Compound  Symmetry  System  Method  Result
Ca2SeS  R-3m, No. 166  (10-17) surface plane, half a plane of Se termination above Ca, from the bulk band edges  HSE06 hybrid DFT  IP 5.73 eV
ScPaTe4  C2/m, No. 12  -  r2SCAN+rVV10  exfoliation energy normalised by in-plane area 17.7 meV/Å²; exfoliation energy E_exf 90 meV atom⁻¹; exfoliation energy E_exf referenced to a more stable stacking sequence 18.0 meV/Å²; single-layer ionization energy (IE) 5.94 eV
C8H7CoN3O2S2  P-1, No. 2  (010) surface plane, H (out of HN) termination above H, S, half a plane of C, H (out of CH2), CHO (out of C3HO), 2 C (out of C3HO), N, CH (out of CH2), half a plane of C, H, N (out of HN) and CS  r2SCAN+rVV10  m_loc of the uppermost Co sites 2.38 μB
filled beta-Mn-type Mo3Pd2N  -  (100) surface plane, half a plane of MoN termination above Pd  r2SCAN meta-GGA  specific surface energy 2.75 J m-2